Pb4Se3Te (Cmmm)
functional: DFT-PBEsol
energy relative to the Imm2 order: -8.753 meV/atom